DFT results

According to HSE06 with spin-orbit coupling, SrCa$_{2}$Hf$_{2}$O$_{7}$ (space group Cmc2$_{1}$) has a valley splitting of the valence edge in HSE06 of 13 meV and an excess of the least direct gap over the band gap with spin-orbit coupling in HSE06 of 0.00 eV.